Q: What does DFT (r2SCAN) give for tetragonal SnAu2Ba5 (space group I4/mcm, #140)?
A: The magnetic moment per atom is 0.04 μ_B/atom.

Q: What does DFT (r2SCAN) give for YMg2Au3 (space group P-3m1)?
A: The lightness in the CIE L*a*b* color space is 85, the a* value is 6, the yellowness (b*) is 7 and the C* value in CIELAB color space is 9.

Q: What does r²SCAN+rVV10 give for K4N2Br3 (space group C2/c)?
A: The magnetic moment per atom is 0.11 μ_B/atom.

Q: What does DFT (r2SCAN) give for CaRh2Sb2 (space group P4/nmm)?
A: The principal EFG component V_zz at the Ca site is 0.56 ×10²¹ V/m², the asymmetry parameter η of the Ca EFG tensor is 0.00, the Ca quadrupolar coupling magnitude is 0.551 MHz and the highest Ca NQR frequency is 0.118 MHz.

Q: What does DFT (r2SCAN) give for Zr3NbAl8 (space group R3m)?
A: The lightness in the CIE L*a*b* color space is 78, the a* value is 1, the yellowness (b*) is 1 and the C* value in CIELAB color space is 2.

Q: What does DFT (r2SCAN) give for trigonal AlCaTeO6 (space group P-31c, #163)?
A: The number of electrons in occupied 3p states per Al atom is 0.6, the normalized first moment of the occupied Al 3p projected density of states about E_F is -3.48 eV, the number of electrons in occupied 5s states per Te atom is 0.7, the normalized first moment of the occupied Te 5s projected density of states about E_F is -8.88 eV, the number of electrons in occupied 5p states per Te atom is 1.2 and the normalized first moment of the occupied Te 5p projected density of states about E_F is -4.96 eV.

Task: estimate the DFT (r2SCAN) result for Ba2GaO3F (space group P4/nmm).
Answer: formation energy from the elements -2.92 eV atom⁻¹

Q: What does DFT (r2SCAN) give for tetragonal Ni4MnLa2Ge3 (space group P-4m2, #115)?
A: The principal EFG component V_zz at the La site is -4.40 ×10²¹ V/m², the asymmetry parameter η of the La EFG tensor is 0.72, the La quadrupolar coupling magnitude is 21.9 MHz, the highest La NQR frequency is 4.44 MHz, the principal EFG component V_zz at the Mn site is 4.10 ×10²¹ V/m² and the asymmetry parameter η of the Mn EFG tensor is 0.00.

Q: What does DFT (r2SCAN) give for orthorhombic AlIn2Ir2NiTi3 (space group Amm2, #38)?
A: The interband imaginary permittivity ε″ at 3 eV is 19 and the interband imaginary permittivity ε″ at 5 eV is 10.

Task: estimate the r²SCAN+U result for BaErFe4O7 (space group C2).
Answer: d_NN(Fe–O) 1.89 Å, d_NN(Er–O) 2.21 Å and d_NN(Ba–O) 2.75 Å

Task: estimate the DFT (r2SCAN) result for rhombohedral W3PaCs2O12 (space group R-3m, #166).
Answer: Pa 6d partial density of states at the Fermi level per eV per Pa atom 0.039, Pa 5f partial density of states at the Fermi level per eV per Pa atom 0.80, W 5d partial density of states at the Fermi level per eV per W atom 1.47 and O 2p partial density of states at the Fermi level per eV per O atom 0.11

Q: What does DFT (r2SCAN) give for SrIr2Si2 (space group Fddd) (remark: metallic, and in good metals electrons carry most of the heat)?
A: The bulk modulus divided by modulus of rigidity is 2.19, the speed of longitudinal sound waves is 4.82 km/s, the shear sound velocity is 2.57 km/s, the Debye velocity is 2.87 km/s, the Debye characteristic temperature is 319 K and the minimum lattice thermal conductivity κ_min is 0.77 W/m-K.

Task: estimate the r²SCAN+rVV10 result for Sc3In2Te6 (space group C2/m).
Answer: plasma frequency 2.07 eV, root mean square (RMS) electron velocity on the Fermi surface 4.17 ×10⁵ m/s, resistivity–mean free path product (ρλ) 50.6 ×10⁻¹⁶ Ω m², ħω_p,min 1.84 eV, ħω_p (max) 2.29 eV and resistivity × MFP along the best axis 41.6 ×10⁻¹⁶ Ω m²

Task: estimate the r²SCAN shifted to the HSE06 gap result for K3(CO3)F (space group R-3c).
Answer: long-wavelength index of refraction 1.50, high-frequency relative permittivity 2.25, index of refraction at 589 nm 1.51, static electronic birefringence 0.082, Δn at 589 nm 0.087 and Abbe no. 73

Q: What does DFT (r2SCAN) give for TiMn2Pt8 (space group C2/m)?
A: The average net Bader charge per Ti atom is 1.70 e, the average net Bader charge per Mn atom is 1.03 e and the average net Bader charge per Pt atom is -0.47 e.

Q: What does DFT (r2SCAN) give for tetragonal Ru4FeTi3 (space group P4/mmm, #123)?
A: The magnetic moment per atom is 0.55 μ_B/atom.

Q: What does DFT (r2SCAN) give for tetragonal Pt4NiCa2Sb3 (space group P-4m2, #115)?
A: The D(E_F) with spin-orbit interaction is 0.48 per eV per atom.

Task: estimate the DFT (r2SCAN) result for rhombohedral aluminum sulfide (Al2S3) (space group R-3c, #167).
Answer: dE_g/dP 6.8 meV/GPa, calculated ∂E_g/∂(ln V) -0.72 eV, calculated hydrostatic deformation potential of the lowest direct gap (dE/d ln V) -1.18 eV and modulus of hydrostatic compression 106 GPa

Task: estimate the r²SCAN+rVV10 result for tetragonal OsRb2Cl5F (space group I4mm, #107).
Answer: DOS effective mass m_d* of the conduction band 16 m_0, effective conduction band density of states (300 K) 1.6e+21 per cm³, gap to the next-higher conduction band in the same spin channel 0.00 eV, hole eff. mass 2.4 m_0, valence-band density-of-states effective mass 3.7 m_0 and N_v at 300 K 1.8e+20 per cm³

Q: What does r²SCAN+rVV10 give for tetragonal PtRuBa2P (space group P4/nmm, #129)?
A: The Re(ε) at 633 nm is 6.7 and the imaginary permittivity ε″ at 633 nm is 7.7.

Q: What does r²SCAN+rVV10 give for alpha-magnesium chloride?
A: The bulk modulus divided by modulus of rigidity is 1.70, the speed of longitudinal sound waves is 4.23 km/s, the shear sound velocity is 2.43 km/s, the Debye velocity is 2.70 km/s, the Debye characteristic temperature is 286 K and the minimum lattice thermal conductivity κ_min is 0.64 W/m-K.

Q: What does DFT (r2SCAN) give for CaCuSF (space group P4/nmm)?
A: The energy separation between the two highest valence bands is 0.00 eV.

Task: estimate the DFT (r2SCAN) result for monoclinic ordered Mg2In0.5Ga0.5 (space group C2/m, #12).
Answer: Ga quadrupolar coupling magnitude 15.2 MHz and highest Ga NQR frequency 8.68 MHz

Q: What does r²SCAN+U give for cubic Mn6Mg4BaO15 (space group Im-3m, #229)?
A: The plasma frequency is 1.82 eV, the root mean square (RMS) electron velocity on the Fermi surface is 4.76 ×10⁵ m/s, the resistivity–mean free path product (ρλ) is 71.6 ×10⁻¹⁶ Ω m² and the transport spin polarization P_t is 100 %.